With HSE06-D3(BJ)//r2SCAN+rVV10, we obtain for a neutral N atom on Si's site in H-covered Si(001)-2×1, strained by −1.5% in its plane (2.29 nm² cell) (remark: r2SCAN+rVV10 missed its lab check) a segregation energy from the ninth atomic layer to the top atomic layer, with that site's H gone to the gas as ½ H2 (negative if favourable) of -1.43 eV.